Computed values

one Re atom on a free-standing 1H-WS₂ sheet with a WS3 vacancy complex cut from the top side, three S neighbours of the missing W being absent (where it lands from above, in a periodic sheet of 77 atoms) was studied in HSE06+rVV10 on r2SCAN+rVV10 geometries, where its HOMO level, with the atom-side vacuum level as zero equals -5.87 eV and its E_LUMO vs. vacuum level on the side with the atom equals -4.99 eV.
A C atom (bonded to N and 2 C, and to Pd of the surface) of intact adsorbed aniline on clean Pd(111) (coverage 0.95 per nm²) was studied in r2SCAN on r2SCAN+rVV10 geometries, where its ground-state q_Bader(C) equals 0.40 e, its C Bader charge (core-hole state, incl. hole charge) equals -0.77 e and its increase in the adsorbate's Bader electron population with the core hole (an overestimate of the charge transfer) equals 0.89.
V_O + H near the interface of a-HfO₂ on a-SiO₂ (5.5 Å into the amorphous HfO2 from interface 1) was studied in DFT (r2SCAN) (remark: one site in one model; a lower structure may be missing; not checked against measurements), where its hydrogen binding energy (positive when bound, relative to the free atom) for a midgap Fermi level in amorphous HfO₂ equals 3.04 eV.
Within r2SCAN with HSE06 band edges, substitutional palladium on the gallium site in CuAu-ordered AlAs₂Ga (an ordered alloy, in the growth that favours it most, with chemical potentials relative to the elements of -0.75 eV for Pd and -0.76 eV for Ga) (remark: not checked against measurements) is found to have a ΔEf(q = +1) with the Fermi energy at the VBM of 1.94 eV, a ΔEf(q = 0) with the Fermi energy at the VBM of 2.30 eV, a ΔEf(q = -1) with the Fermi energy at the VBM of 3.07 eV, a ΔEf(q = -2) with the Fermi energy at the VBM of 4.47 eV, a ΔEf(q = -3) with the Fermi energy at the VBM of 6.38 eV and a defect formation enthalpy with the Fermi energy at midgap of 2.15 eV.
Within LAK on r2SCAN geometries, In₂O₃ in the Ia-3 structure with 1.04% substitution of O by I (4.8×10²⁰ cm⁻³) (periodic array of neutral dopants, at the undoped r2SCAN lattice, no spin-orbit coupling) (remark: the same calculation in HSE06 missed its lab check) is found to have a Fermi energy referenced to the VBM of 2.760 eV, a shift of the absorption edge to higher energy of 0.851 eV, an optical (conductivity) effective mass of electrons of 0.336 m_0 and a ħω_p of 1.40 eV.
Within RPBE, Ni₂Si (dinickel silicide) (Pnma) (Co2Si-type structure, axes b < a < c, in shear on (010) along [001], other stresses relaxed) is found to have a true shear stress at a shear strain of 21% of 5.37 GPa and a true shear stress at a shear strain of 24.5% of 5.02 GPa.
An O atom (neighbours In at 2.04 Å (which has 5 O), In at 2.15 Å (6 O), In at 2.31 Å (6 O)) in amorphous InGaO_x (In/Ga = 2/1) (defect-free, quenched sample 3) was studied in r2SCAN ΔSCF (remark: not checked against measurements; a learned potential made the glass), where its O 1s chemical shift in binding energy, referenced to the average of all O sites in the defect-free film equals -0.47 eV.
Within rev-vdW-DF2, the band of the antisymmetric Ga-O stretch of OH bonded to Ga (one mode per cell) at the reacting site before the step Ga-O-H* + HfCl4 → Ga-O-HfCl3* + HCl (earlier: GaMe3 binds at O-H and loses Me as CH4, then H2O replaces the grafted group's Me with OH, releasing CH4 (twice)) on (101) surface of α-cristobalite SiO₂ with 4.9 Q³ silanols/nm² (1.6 nm² cell) (remark: not checked against measurements; less sure, as it couples to atoms that were held) is found to have an IIR per cell (E ⊥ surface) of 1.4 km/mol.
One Kr atom in a-SiCN:H with 21 at.% H (modeled as Si₄₆N₃₂C₂₆H₂₈) (at one cell's bottleneck, in a ring of 10 Si, 7 C and 3 N atoms, centred 1.73 Å from the nearest atom of the undisturbed glass, closest contact Kr to H 2.34 Å) was studied in r2SCAN on r2SCAN+rVV10 geometries (remark: not checked against measurements; the glass is a bond-switching model; counted from a lower form of the glass), where its migration barrier from the lowest-energy site to the highest saddle point on the most favorable path through the glass equals 1.40 eV.
Substitutional gold on the magnesium site in MgO (magnesium oxide) (Fm3̄m) (charge 0, spin 1/2, about D4h symmetry, nucleus: O with 5 Mg at 1.93 to 2.10 Å and 1 Au at 2.36 Å, 2.36 Å from the atom with the most spin, mean of 2 alike) was studied in r2SCAN on HSE06 geometries (remark: in a test radical the isotropic part was over 25% off the all-electron value), where its isotropic hyperfine interaction with the oxygen-17 nucleus equals 11.5 MHz and its A_dip(¹⁷O) (A∥ = A_iso + 2A_dip) equals 1.34 MHz.
Within rev-vdW-DF2, the dissociation of adsorbed CH₃CH(CH₂)OH into adsorbed CH₃C(CH₂)OH and H on W(110) is found to have a C-H bond length in the transition state (breaking bond) of 1.41 Å, a ν_imag of the transition state (magnitude, slab frozen) of 759 cm^-1, a Q_ads^TS (Bader, net) of -0.70 e and a zero-point energy correction to the forward activation energy of -0.17 eV.
A C atom (bonded to 3 H and C; 2.1 Å above the adsorbate-free surface's top heavy atom; one of 2 alike) of intact adsorbed AlEt3 on p(2×2) asymmetric-dimer reconstruction of clean Ge(100) (coverage 0.78 per nm²) was studied in r2SCAN ΔSCF on r2SCAN+rVV10 geometries (remark: its lab check passed, but had no case like this; at best metastable, as a reacted form is lower), where its C 1s core ionization energy (relative to the vacuum level of the surface with no adsorbate, calibrated using one experimental peak) equals 288.94 eV.
Within DFT (r2SCAN), the 13 O atoms (those within 4 Å of the defect) at an O vacancy (charge +2; the missing O was bonded to 3 In; nearest metals In at 2.2 Å, In at 2.4 Å, In at 2.7 Å, Zn at 2.9 Å and In at 3.4 Å) in amorphous In-Zn oxide (In:Zn = 5:1) (remark: not checked against measurements; a learned potential made the glass; without the cell's charged background, about 0.2 eV higher per unit of positive charge) is found to have an average initial-state O 1s core-level binding energy shift relative to the same atoms in the defect-free structure of 0.25 eV.
Mo solute atom at the Σ3 (112) symmetric tilt grain boundary about [11̄0] in fcc Cu (one solute atom per 0.63 nm²) was studied in DFT (PBEsol) (remark: only its sign in r2SCAN was checked against measurements), where its Δ(2γ_int) per solute atom in the Rice-Wang model, solute in the as-cleaved position (negative = embrittling) equals 0.77 eV.
The reaction Si-O + H2O → Si-OH + H-O of one molecule with one Si-O bond in amorphous TiSi2O6 (at one 1.61 Å bond picked as typical, with the attacked Si bonded to 4 O, and the leaving O to 2 Si at an angle of 134° to the bond, before the molecule comes) was studied in r2SCAN+rVV10 (remark: a learned potential made the glass), where its Bader charge on the attacked Si atom equals 3.25 e and its Bader charge q(O) of the leaving atom equals -1.62 e.
dissociation of adsorbed Si₂H₆ into 2 adsorbed SiH₃ on Mo(321) at a Cl precoverage of 7.2 nm⁻² (1.11 nm² cell) was studied in optB88-vdW//rev-vdW-DF2 (remark: the same calculation in rev-vdW-DF2 missed its lab check on clean surfaces' barriers; the layer rearranges into a higher form than its reference, and a lower one may exist; an adsorbed state may be short-lived; it may split as it lands; only an estimate, as no saddle converged), where its activation barrier relative to the adsorbed reactant equals 0.30 eV.